Calculated properties

At the r²SCAN+rVV10 level, the reaction Sn-O + HF → Sn-F + H-O of one molecule with one Sn-O bond in ZnSnO<sub>3</sub> in non-crystalline form (typical Sn–O bond of 2.08 Å, with 6 O around the attacked Sn and 2 Zn plus 2 Sn on the leaving O, at angles of 100°, 102° and 129° to the bond, after reaction) (remark: a learned potential made the glass; other bonds change too; the molecule falls apart with no barrier; the attacked bond doesn't fully break) shows a Bader charge of the attacked Sn of 2.55 e, a Bader charge of the leaving O of -1.26 e, a Bader charge of the molecule's F of -0.80 e and a Bader charge of the transferred H of 0.62 e. At the r²SCAN+rVV10 level, the reaction Sn-O + HBr → Sn-Br + H-O of one molecule with one Sn-O bond in amorphous SnO2 (at one 1.93 Å bond picked for a low transition state, with the attacked Sn bonded to 5 O, and the leaving O to 2 Sn at an angle of 128° to the bond, in the product) (remark: a learned potential made the glass; the molecule falls apart with no barrier; the attacked bond doesn't fully break) shows a Bader charge of the attacked Sn of 2.46 e, a Bader charge of the leaving O of -1.30 e, a Bader charge of the molecule's Br of -0.50 e and a Bader charge of the transferred H of 0.64 e.